Q: What does rev-vdW-DF2//r2SCAN+rVV10 give for the reaction Pb(Me2amd)* + F* → Pb vacancy + PbF(Me2amd)(g) (Me2amd = N,N'-dimethylacetamidinate) at a top Pb atom (originally bonded to 7 F) on β-PbF$_{2}$(111) slab (1.35 nm^2 surface supercell) (remark: not checked against measurements; may include a rearrangement of the surface; the vacancy's form may be peculiar to r2SCAN+rVV10)?
A: The energy cost of releasing the etch product from the surface into the gas phase is 2.18 eV.

Task: estimate the PBEsol at r2SCAN's lattice result for the Si–H complex (Si$_{B}$–H$_{i}$) in cubic boron arsenide (charge 0, C3v symmetry, local vibrational mode: the highest of 4, mainly a stretch of Si-H).
Answer: harmonic vibrational frequency (64-site supercell, single k-point) 1738 cm-1

Task: estimate the DD-r2SCAN result for a Mn-on-Ti substitution (MnTi) in tetragonal strontium titanate (net magnetization 3 μB (q = 0), 4 μB (q = -1)) (remark: depends on the cell's size; may include a distortion of the host itself).
Answer: (0/−) defect level above the top of the valence band 2.35 eV and (0/−) defect level below the bottom of the conduction band 1.40 eV

Task: estimate the PBE0-D3(BJ)//ωB97X-D3(BJ) result for the formation of CoOCl$_{2}$ and N$_{2}$ from CoCl$_{2}$ and N$_{2}$O by gas-phase O-atom transfer (remark: the same calculation in ωB97M-V missed its lab check on activation energies; a far lower saddle may exist).
Answer: 298 K activation enthalpy along the spin-quartet route from the free reactants 150.0 kJ mol⁻¹

Task: estimate the harmonic transition-state theory on RPBE//rev-vdW-DF2 result for the loss of one H atom from adsorbed CH$_{3}$CH$_{2}$OH to the Ru(0001) surface, leaving CH$_{3}$CHOH* and H*, at a fluorine precoverage of 11.8 atoms per nm² (cell cross-section 1.02 nm^2) (remark: includes a transfer of charge that depends on the cell, and is probably overstated).
Answer: log10 of the backward rate constant in site⁻¹ s⁻¹ at 300 °C and unit coverages -9.1

Task: estimate the ωB97X-D3(BJ) result for the complex between the products HfH$_{3}$I and HI of the gas-phase HfH$_{2}$I$_{2}$ + H$_{2}$ protolysis (singlet state).
Answer: r_Hf–I (bond cleaved in the reaction) 2.95 Å, Mayer bond order of the Hf–I bond broken in the reaction 0.42, length of the H-H bond cleaved in the reaction 3.53 Å, Mayer bond order of the hydrogen–hydrogen bond that breaks during the reaction 0.00, distance between the Hf and H atoms that become bonded in the reaction 1.85 Å and Mayer bond order (MBO) of the Hf–H bond created during the reaction 0.97

Task: estimate the r2SCAN molecular dynamics result for the recoil ejection of H2S from the surface of H-modified monolayer MoS$_{2}$ (8.6 H/nm²) (T = 0 K, supercell area 1.40 nm², one trajectory following a 0.1942 eV outward normal recoil of the whole H$_{2}$S species, with its S atom 0.66 Å deeper than the topmost atom and 1 S–Mo bond to the surface).
Answer: restoring force on H$_{2}$S at 57.99 fs 0.14 eV/Å, restoring force on H$_{2}$S at 130.59 fs -0.16 eV/Å, restoring force on H$_{2}$S at 185.59 fs -0.27 eV/Å, restoring force on H$_{2}$S at 225.19 fs -0.12 eV/Å, restoring force on H$_{2}$S at 260.39 fs 0.02 eV/Å and restoring force on H$_{2}$S at 297.79 fs 0.05 eV/Å

Q: What does DFT-PBEsol give for the band of the Si-O stretch of OH bonded to Si (mixed with the bend of OH bonded to Si; motion of the slab's own bonds; 8 modes per cell) at the reacting site after the step O-MoOCl3* + H2O → O-MoOCl2(OH)* + HCl (earlier: MoOCl4 binds at O-H and loses Cl as HCl) on α-cristobalite SiO$_{2}$(101) slab bearing 4.9 single silanols (≡Si-OH) per square nanometer of surface (supercell cross-section 1.6 nm²) (remark: such values missed their lab check in r2SCAN+rVV10; the product may have lower forms)?
A: The intensity-weighted band center in the harmonic approximation is 896 cm-1.

Q: What does detailed balance with unit sticking on optB88-vdW//rev-vdW-DF2 give for Al(CH3CH(CH2)CH3)F2 adsorbed on Al/Ru-terminated RuAl(110) (remark: the same calculation in rev-vdW-DF2 missed its lab check on binding energies)?
A: The log10 k$_{des}$(200 °C) in s⁻¹ is -2.3, the log10 k$_{des}$(300 °C) in s⁻¹ is 1.2 and the log10 k$_{des}$(400 °C) in s⁻¹ is 3.6.

Task: estimate the DFT-r2SCAN result for an O atom (bonded to 1 In, 1 Ga and 1 Zn; 3.58 Å from the defect) at an O vacancy (charge +2; the missing O was bonded to 2 In and 2 Zn; nearest metals Zn at 2.4 Å, In at 2.6 Å, Zn at 2.6 Å, In at 2.7 Å and In at 3.3 Å) in a-In–Ga–Zn–O with cation ratio In:Ga:Zn = 5:1:3 (remark: such values missed their lab check; a learned potential made the glass; includes a lasting rearrangement of the glass).
Answer: ¹⁷O C_Q 4.15 MHz and η$_{Q}$ 0.88

Task: estimate the HSE06 on r2SCAN geometries result for substitutional Zn on the Si site at the 30° Shockley partial dislocation in silicon in Fd$\bar{3}$m, #227 (Burgers vector 1/6⟨112⟩, line along ⟨110⟩, glide plane (111), core structure: glide set, with its core atoms paired along the line, one defect per 15.4 Å of line) (remark: not checked against measurements).
Answer: ground-state charge of the core-segregated defect with E$_{F}$ at the middle of the band gap 0.00 e, thermodynamically stable defect charge state in bulk, midgap Fermi level -1 e, ε(0/-1) − E$_{VBM}$,bulk at the core 0.65 eV, ε(-1/-2) − E$_{VBM}$,bulk at the core 0.99 eV, +1/0 charge-state transition energy in the bulk crystal, away from the dislocation, referenced to the bulk valence band edge 0.04 eV and 0/-1 charge-state transition energy in the bulk crystal, away from the dislocation, referenced to the bulk valence band edge 0.23 eV

Q: What does r2SCAN on r2SCAN+rVV10 geometries give for a C atom (in C12H30N4W; bonded to 3 H and C; 2.4 Å above the adsorbate-free surface's top heavy atom; one of 3 alike) of reacted W(NtBu)2(NMe2)2 (turned into C12H31N4OW (with OH from the slab, on Hf and O)) on hydroxylated monoclinic HfO2(-111), with 2.3 terminal OH and 2.3 bridging OH per nm² (coverage 0.57 per nm²) (remark: other products may be lower)?
A: The ground-state QTAIM charge of C is 0.03 e, the QTAIM charge of C in the presence of the core hole, including the hole's charge is -1.07 e, the gain in QTAIM electron population of the adsorbate due to the core hole (exaggerates the charge transfer) is 0.15 and the highest minus lowest initial-state C 1s core-level shift (CLS) among like atoms is 0.08 eV.

Q: What does HISS give for the vacancy–F complex (V$_{Si}$–F$_{i}$) in 4H-silicon carbide in P6$_{3}$mc, #186 (quasi-cubic Si site, spin moment 1 μB in charge state -2 and 0 μB in charge state -3) (remark: such values missed their lab check)?
A: The emission linewidth at 0 K for hole capture by the -3 charge state is 0.41 eV.

Q: What does HSE06 on r2SCAN geometries give for a Zn atom (bonded to 4 O; 4.00 Å from the defect) at an O vacancy with one H 4.2 Å away (charge -1; as H on metal; the missing O was bonded to 1 In and 3 Zn; the metals nearest to the vacant site are Ga at 1.5 Å, In at 1.8 Å, Zn at 2.5 Å, Zn at 2.6 Å and Zn at 3.3 Å) in a-In–Ga–Zn–O with cation ratio In:Ga:Zn = 1:1:4 (remark: such values missed their lab check; a learned potential made the glass; metals trap two of the electrons, and in HSE06 such forms are almost never as stable as charge +1)?
A: The zinc-67 quadrupolar coupling C_Q is 16.3 MHz.

Task: estimate the DFT-r2SCAN result for an O atom (bonded to 4 In; 3.29 Å from the defect) at an O vacancy holding one H (charge +1; as H on metal; the missing O was bonded to 4 In; nearest metals In at 2.2 Å, In at 2.3 Å, In at 2.3 Å, In at 2.6 Å and In at 3.9 Å) in amorphous In$_{2}$O$_{3}$ (a-In$_{2}$O$_{3}$) (remark: such values missed their lab check; a learned potential made the glass).
Answer: ¹⁷O C_Q 2.26 MHz and η$_{Q}$ 0.69

Task: estimate the DD-PBE0 on r2SCAN geometries result for an added W atom in hydrogenated amorphous silicon carbide with 42% H (SiC:H) (charge state +2, E$_{F}$ at midgap, averaged over the lowest-energy site of each cell) (remark: not checked against measurements; the glass is a bond-switching model).
Answer: solution energy relative to a free W atom -1.85 eV

Q: What does ωB97X-D3(BJ) give for the gas-phase ligand exchange Ni(tmeda)Cl2 + SiH3N(CH3)2 → Ni(N(CH3)2)(tmeda)Cl + SiH3Cl (tmeda: tetramethylethylenediamine)?
A: The reaction entropy change ΔS at 298 K and a pressure of 1 bar is -14.2 J/(mol K) and the zero-point energy correction to the reaction enthalpy is -4.5 kJ mol⁻¹.

Task: estimate the DD-PBE0 on HSE06 geometries result for Si on Hf's site next to interstitial O in HfZrO4 in Pc (polar orthorhombic phase, Hf and Zr in alternate (001) planes, charge +1, spin 1/2, about C1 symmetry, nucleus: O with 1 Si at 1.88 Å, 1 Hf at 2.09 Å and 1 Zr at 2.19 Å, 2.43 Å from the atom with the most spin) (remark: this charge is never the stable one).
Answer: ¹⁷O isotropic hyperfine coupling constant -1.85 MHz, ¹⁷O dipolar hyperfine coupling T (A∥ = a$_{iso}$ + 2T) -5.38 MHz, oxygen-17 quadrupole coupling constant (QCC) -3.44 MHz and site spin magnetisation (Voronoi-cell integration) 0.029 electrons

Q: What does rev-vdW-DF2 give for the band of the rock of CH2 bonded to C and N (mixed with the rock of CH3 bonded to C; the lower in wavenumber of 2 such; one mode per cell) at the reacting site before the step N-Hf(NH2)(NEtMe)2* + NH3 → N-Hf(NH2)2(NEtMe)* + HNEtMe (earlier: Hf(NEtMe)4 binds at N-H and loses NEtMe as HNEtMe, then NH3 replaces the grafted group's NEtMe with NH2, releasing HNEtMe) on β-Si$_{3}$N$_{4}$(0001) with surface densities of 6.0 nm⁻² for NH$_{2}$ and 6.0 nm⁻² for NH (supercell cross-section 1.5 nm²) (remark: not checked against measurements)?
A: The I$_{IR}$ per cell (E ⊥ surface) is 0.1 km/mol.

Q: What does ωB97M-V/SMD//B3LYP-D4 give for the aqueous cleavage of the Sc-N bond of ScCl2(H2O)-NHSc(OH)2(H2O) (a cluster model of ScN) by H3PO4 (3 further explicit waters, etchant at 1 mol/L, a path on which the metal first binds the new group) (remark: this method missed its lab check; no saddle was found, so a constrained structure stands in for it; includes the metal's uptake of water; the metal may hold too few waters; forms with a further bridge, which can be much lower, were left out)?
A: The electronic energy of TS2 (Sc-N bond cleavage) relative to the separated reactants is -186.7 kJ mol⁻¹.

Task: estimate the rev-vdW-DF2 result for the reaction PH2* → PH* + H* on Al-terminated Ni2Al3(10-11) (remark: this method missed its lab check).
Answer: transition-state energy relative to the adsorbed reactant 0.85 eV

Task: estimate the r2SCAN with a full core hole result for an O atom (neighbours In at 2.10 Å (which has 6 O), In at 2.19 Å (6 O), In at 2.29 Å (6 O), In at 2.39 Å (6 O)) in amorphous ternary oxide containing indium and zinc in a mole ratio of 5 to 1 (quenched structure 6, no defects, broadening of 1 eV, energy axis shifted so the ZnO peak matches experiment) (remark: not checked against measurements; a learned potential made the glass).
Answer: O K-edge absorption cross section at the 1st of 3 peaks 1.08 Mb, maximum cross-section σ$_{max}$ of O K-edge absorption peak 2 of 3 0.79 Mb and O K-edge XAS peak height (absolute cross section, 3rd of 3 peaks) 0.36 Mb

Q: What does DFT-HSE06 give for P on In's site in InAl3As4 in P-43m (an ordered alloy)?
A: The (2+/+) defect level above the top of the valence band is 0.87 eV, the (2+/+) defect level below the bottom of the conduction band is 1.28 eV, the (+/0) defect level above the top of the valence band is 1.24 eV, the (+/0) defect level below the bottom of the conduction band is 0.91 eV, the (0/−) defect level above the top of the valence band is 1.81 eV and the (0/−) defect level below the bottom of the conduction band is 0.34 eV.

Q: What does G0W0@ωB97X-D3(BJ)//ωB97X-D3(BJ) give for gaseous Cu(OMe)2 (name: dimethoxocopper) (remark: not checked against measurements)?
A: The ionisation energy of occupied level 13, counted from the highest, degenerate levels grouped is 13.8 eV, the ionisation energy of occupied level 14, counted from the highest, degenerate levels grouped is 14.7 eV, the ionisation energy of occupied level 15, counted from the highest, degenerate levels grouped is 15.1 eV, the ionisation energy of occupied level 16, counted from the highest, degenerate levels grouped is 15.1 eV, the ionisation energy of occupied level 17, counted from the highest, degenerate levels grouped is 15.2 eV and the ionisation energy of occupied level 18, counted from the highest, degenerate levels grouped is 15.2 eV.

Task: estimate the DFT-HSE06 result for a Zn-on-Al substitution (ZnAl) in Al$_{4}$Sb$_{3}$As in P$\bar{4}$3m, #215 (ordered alloy, chemical potentials referenced to the elemental phases) (remark: not checked against measurements).
Answer: formation energy (E$_{F}$ = E$_{g}$/2) 0.48 eV, ground-state defect charge for E$_{F}$ − E$_{V}$ = E$_{g}$/2 -1 e, formation energy at the VBM for charge state 0 0.94 eV and formation energy at the VBM for charge state -1 1.19 eV

Q: What does DFT-PBEsol give for Cl at the Σ9 (114)[1-10] symmetric tilt grain boundary in bcc W (one solute atom per 0.85 nm²) (remark: the same calculation in r2SCAN missed its lab check)?
A: The minimum segregation energy over all sites, relative to a substitutional site in bulk W (negative if bound) is -2.85 eV.

Task: estimate the optB86b-vdW on r2SCAN geometries result for Os diffusion via vacancies in niobium carbide in Fm$\bar{3}$m, #225 (substitutional on the Nb site, paired with a Nb vacancy, chemical potentials limited by the elemental phases or spontaneous vacancy formation, competing compounds neglected) (remark: the same calculation in r2SCAN missed its lab check; diffusion in real samples may be far faster).
Answer: diffusion activation energy at the equilibrium vacancy concentration under Nb-rich conditions 7.65 eV and diffusion activation energy at the equilibrium vacancy concentration under C-rich conditions 7.52 eV

Task: estimate the RPBE//rev-vdW-DF2 result for the reaction Al(CH3CH(CH2)CH3)Cl2* → AlCl2* + CH3CH(CH2)CH3* on Al/Cu-terminated η2-CuAl(001) (axes b < c < a).
Answer: transition-state energy relative to the adsorbed reactant 0.69 eV and TS energy vs. gas-phase reactant -0.44 eV

Task: estimate the PBE0-D3(BJ)//ωB97X-D3(BJ) result for IrH(CO)$_{4}$ + SiCl$_{2}$ → Ir(SiHCl$_{2}$)(CO)$_{4}$ (insertion, gas phase) (remark: the same calculation in ωB97M-V missed its lab check on transition metals' reaction enthalpies).
Answer: reaction enthalpy ΔH$_{r}$ (298 K) -195.9 kJ mol⁻¹

Task: estimate the HISS result for interstitial C near the interface of HfO2/SiO2 on Si(001) (model 2) (0.1 Å into the amorphous SiO2 from interface 3, the second interface of SiO2 with HfO2, bonded to 2 O + 1 Si at charge +2, bonded to 1 Hf + 1 O + 1 Si at charge -1) (remark: one site in one model; includes a wider rearrangement of the stack; not converged with the cell's size; the same calculation in HSE06 missed its lab check).
Answer: effective correlation energy U for defect charge q = +1 0.00 eV and effective correlation energy U for defect charge q = 0 0.58 eV

Q: What does DFT-HSE06 give for a Ni-on-Ti substitution (NiTi) in rutile titanium dioxide in P4$_{2}$/mnm, #136 (net magnetization 2 μB (q = +2), 1 μB (q = +1)) (remark: the same atoms are lower as another defect; the spin is unsure; one charge is never the lowest (negative U); depends on the cell's size; from an extrapolated curve; such barriers missed their lab check, and real ones can be far lower)?
A: The ΔE$_{b}$ for electron capture, q = +2 (classical, from potential energy curves along the configuration coordinate) is 1.26 eV and the Marcus barrier height for electron trapping at the defect with charge +2 is 0.90 eV.

Q: What does HSE06 on r2SCAN geometries give for a Ga atom (with a share of the trapped electrons; neighbours O at 1.87, 1.90 and 1.91 Å; nearest metal Ga at 2.41 Å; 2.29 Å from the defect) at interstitial H (charge -1; as a hydroxyl; nearest metals Ga at 2.3 Å, Zn at 2.5 Å, Ga at 2.7 Å, Zn at 2.8 Å and Ga at 2.9 Å) in amorphous Ga-Zn oxide (Ga:Zn = 2:1) (remark: such values missed their lab check; a learned potential made the glass; metals trap two of the electrons)?
A: The ⁷¹Ga quadrupole coupling C_Q (eQV_zz/h) is -26.5 MHz and the η$_{Q}$ is 0.34.